## TiMoIr2Co4 (space group Cmmm)
DFT (r2SCAN) results
computed band gap: 0.0 eV

## TaW7 (space group C2/m)
DFT (r2SCAN) results
computed band gap: 0.0 eV

## ZrS2I2 (space group P-1), +0.5% biaxial strain in the (001) plane
HSE06+D3 results
computed band gap: 2.1 eV

## V$_{5}$CoPb$_{2}$ intermetallic (space group P-4m2)
DFT (LDA) results
computed band gap: 0.0 eV

## Fe$_{3}$Pd$_{8}$ intermetallic (space group C2/m)
DFT-PBEsol results
computed band gap: 0.0 eV

## V4CrIr5 (space group P4/mmm)
TPSS results
computed band gap: 0.0 eV

## Cu3K2RbP2 (space group R-3m), uniaxially strained by +1.5% along [11-20]
DFT (LDA) results
computed band gap: 1.3 eV

## ordered Ga$_{0.875}$Al$_{0.125}$Te$_{0.375}$Se$_{0.625}$ (space group P3m1), at 4 GPa
mTASK results
computed band gap: 1.2 eV

## tetragonal bilayer strontium ruthenate, +3.6% shear deformation between [110] and [001]
hybrid DFT (HSE06) results
computed band gap: 0.0 eV

## C$_{4}$Se$_{6}$ (space group P2$_{1}$/c), at 4 GPa
HSE06+D3(BJ) results
computed band gap: 1.6 eV

## thallium arsenic selenide (space group R3m), +2.25% [1-100] uniaxial strain, lateral dimensions fixed
rev-vdW-DF2 results
computed band gap: 0.6 eV
experimental value: unstrained Tl3AsSe3 (R3m): band gap 1.3 eV

## NbCo$_{4}$Ga$_{3}$ intermetallic (space group I4/mmm)
PBEsol+DMFT results
computed band gap: 0.0 eV